DFT results

Formula & Case & Method & Remark & Result \\
\hline
non-crystalline Al2O3 carrying 7.2 OH per nm² of surface & Al atom (bonded to 2 C and Cl, and to O of the surface) of intact adsorbed AlMe2Cl, adsorbate coverage of 0.90 per nm² & r2SCAN ΔSCF on r2SCAN+rVV10 geometries & not checked against measurements; one small patch, and a learned potential made the glass; the surface is metastable, as it has a lower form; a bond of the surface opens & core-level Al 2p3/2 binding-energy shift (relative to Al bonded to 2 C and Cl in gaseous AlMe2Cl) -1.99 eV; initial-state part of the Al 2p3/2 shift (relative to Al bonded to 2 C and Cl in gaseous AlMe2Cl) -1.05 eV; final-state (screening) part of the Al 2p3/2 shift (relative to Al bonded to 2 C and Cl in gaseous AlMe2Cl) -0.94 eV \\
non-crystalline SiO2 carrying 4.1 OH per nm² of surface & Al atom (in C3H7AlO; bonded to O, and to 3 O of the surface) of the adsorbed product of the step O-H* + O-AlMe(OiPr)* → (O)2Al(OiPr)* + CH4 (earlier: AlMe2(OiPr) monomer binds at O-H and loses Me as CH4), adsorbate coverage of 0.69 per nm² & PBEsol ΔSCF on r2SCAN+rVV10 geometries & not checked against measurements; one small patch, and a learned potential made the glass; the surface is metastable, as it has a lower form; the product may have lower forms & core-level Al 2p3/2 binding-energy shift (relative to Al bonded to O and 2 C in gaseous AlMe2(OiPr)) 0.91 eV \\
clean (110) surface of NiAl & surface Al atom (bonded to 6 Ni and 4 Al, and to O of the adsorbate; 0.1 Å above the adsorbate-free surface's top heavy atom; one of 2 alike) beside intact adsorbed W(CO)6, adsorbate coverage of 1.08 per nm² & PBEsol ΔSCF on r2SCAN+rVV10 geometries & its lab check passed, but had no case like this; at best metastable, as a reacted form is lower & core-level Al 2p3/2 binding-energy shift (relative to the substrate's own line) 0.53 eV \\
clean (110) surface of RuAl & surface Al atom (bonded to 6 Ru and 4 Al, and to W of the adsorbate; 0.1 Å below the adsorbate-free surface's top heavy atom; one of 2 alike) beside reacted WCl6 (split into Cl4W (on Al and Ru) and 2 × Cl (on Al and Ru)), adsorbate coverage of 1.00 per nm² & RPBE ΔSCF on r2SCAN+rVV10 geometries & its lab check passed, but had no case like this; other products may be lower & core-level Al 2p3/2 binding-energy shift (relative to the substrate's own line) 0.36 eV \\
clean (10-10) surface of AlN & surface Al atom (bonded to 3 N, and to O of the adsorbate; level with the adsorbate-free surface's top heavy atom; one of 2 alike) beside reacted HCOOH (split into CHO2 (on Al) and H (on N)), adsorbate coverage of 1.08 per nm² & PBEsol ΔSCF on r2SCAN+rVV10 geometries & its lab check passed, but had no case like this; other products may be lower & core-level Al 2p3/2 binding-energy shift (relative to the substrate's own line) 0.41 eV \\
clean Cu(111) & Al atom (bonded to 2 C, and to 3 Cu of the surface) of intact adsorbed AlHMe2, adsorbate coverage of 1.14 per nm² & PBEsol ΔSCF on r2SCAN+rVV10 geometries & not checked against measurements & core-level Al 2p3/2 binding-energy shift (relative to Al bonded to H and 2 C in gaseous AlHMe2, after adding the adsorbate-free surface's work function) -2.61 eV \\